Within r2SCAN, the (010) surface plane of Ca₃Eu₂C₃P₂ [No. 62] (remark: on (010), with the saddle 0.66 eV below the gas) is found to have a r2SCAN E_act for surface dissociation of NH₃ (gas-phase initial state) of 0.00 eV.
Within r2SCAN, the (110) surface of Y5GaTe4 [P-1] (remark: on (110), with the saddle 0.02 eV below the gas) is found to have a r2SCAN E_act for surface dissociation of NH₃ (gas-phase initial state) of 0.00 eV.
Within r2SCAN, the (001) surface of YMn2Si2 [I4/mmm] (remark: on the Y side of (001), N next to Y, H to Si and Y) is found to have a r2SCAN E_act for surface dissociation of NH₃ (gas-phase initial state) of 0.06 eV, a r²SCAN barrier height ΔE‡ for dissociating adsorbed NH₃ of 0.93 eV, a r²SCAN transition state energy for dissociative chemisorption of NH₃ of 0.06 eV and a r²SCAN co-adsorption energy of adjacent NH₃ fragments of -1.51 eV.
Within r2SCAN, the (101) surface plane of La₄GeN₃ [No. 11] (remark: on (101), with the saddle 0.25 eV below the gas) is found to have a r2SCAN E_act for surface dissociation of NH₃ (gas-phase initial state) of 0.00 eV.
The (100) surface plane of ordered Ba₀.₅Sr₁.₅Ge [No. 11] was studied in r2SCAN (remark: on (100), with the saddle 0.14 eV below the gas), where its r2SCAN E_act for surface dissociation of NH₃ (gas-phase initial state) equals 0.00 eV.
Within r2SCAN, the (201) surface plane of BaCuSi [No. 198] (remark: on (201)) is found to have a r2SCAN E_act for surface dissociation of NH₃ (gas-phase initial state) of 0.00 eV.
Within r2SCAN, the (021) surface plane of ThSiO [No. 63] (remark: on (021), with the saddle 0.04 eV below the gas) is found to have a r2SCAN E_act for surface dissociation of NH₃ (gas-phase initial state) of 0.00 eV.
The (111) surface plane of CrB-type NbB was studied in r2SCAN (remark: on (111), with the saddle 0.31 eV below the gas), where its r2SCAN E_act for surface dissociation of NH₃ (gas-phase initial state) equals 0.00 eV.